| formula | space group | system | theory | remark | result |
|---|---|---|---|---|---|
| α-quartz SiO2 | P3_221, No. 154 | complex formed by N incorporated on the O sublattice and H at an interstitial site, charge +1, spin 1/2, about C1 symmetry, nucleus: N with 1 H at 1.03 Å and 2 Si at 1.80 to 1.81 Å, part of the defect and with the most spin | HSE06 | - | net p spin on the atom (in its PAW sphere) 0.571 electrons |
| potassium–palladium neutral-atom pair in isolation | - | lowest state found, φ defined by V(r) = (Z_1Z_2e²/4πε_0r)φ(r) | scalar-relativistic r2SCAN | not checked against measurements | screening function (0.6 Å apart) 0.0428; screening function (0.7 Å apart) 0.0295; screening function (0.8 Å apart) 0.0197; screening function (0.9 Å apart) 0.0133; screening function (1 Å apart) 0.00917; screening function (1.1 Å apart) 0.00639 |
| gas-phase dissociative electron attachment e⁻ + SnCl(OMe) → SnCl⁻ + OCH3 | - | - | B2GP-PLYP-D3(BJ)//ωB97X-D3(BJ) | not checked against measurements | thermochemical threshold energy at 0 K 2.20 eV |
| the aqueous equilibrium [Hf(OH)(H2O)7]³⁺ ⇌ [Hf(OH)2(H2O)6]²⁺ + H⁺ | - | - | ωB97M-V/SMD//B3LYP-D4 with 12 explicit outer waters | this method missed its lab check; the method's mean absolute error on like measurements is 1.6 log units | pKa at 25 °C 2.6; standard Gibbs energy of reaction at 25 °C 14.7 kJ/mol |
| Ga2O3 (amorphous) | - | O atom (bonded to 3 Ga; 2.34 Å from the defect) at an O vacancy (charge +2; the missing O was bonded to 3 Ga; nearest metals Ga at 2.6 Å, Ga at 2.8 Å, Ga at 2.8 Å, Ga at 3.0 Å and Ga at 3.2 Å) | LAK on r2SCAN geometries | such values missed their lab check; a learned potential made the glass | quadrupole coupling C_Q of ¹⁷O 5.71 MHz |
| oxygen vacancy (V_O) in amorphous InGaZnO4 quenched at 270 K/ps | - | EF at CBM, ½O2 as reference state, 168-atom structure no. 1 | HISS | a learned potential made the glass; not checked against measurements; corrected for the glass's own relaxation | formation energy at the most stable site (charge +2) 3.18 eV |
| Si | - | complex formed by a lattice vacancy and F at an interstitial site, most stable geometry for each charge state | r2SCAN | - | lowest principal value of the elastic dipole (positive if it expands the crystal) (charge +1, Fermi level at the valence band top) -2.3 eV; middle principal value of the elastic dipole (positive if it expands the crystal) (charge +1, Fermi level at the valence band top) -2.3 eV; highest principal value of the elastic dipole (positive if it expands the crystal) (charge +1, Fermi level at the valence band top) 8.2 eV |
| second intermediate in the aqueous cleavage of the Si-O bond of SiH(OSiH3)2-OSiH3 (a cluster model of hydrogen silsesquioxane) by HF | - | 3 further explicit waters, etchant at 1 mol/L, associative path; at this point: adduct | B3LYP-D4/C-PCM | - | Si-O distance (bond to the leaving group) 1.955 Å; Si-F distance (new bond) 1.703 Å; angle between the new bond and the bond to the leaving group 178 degrees |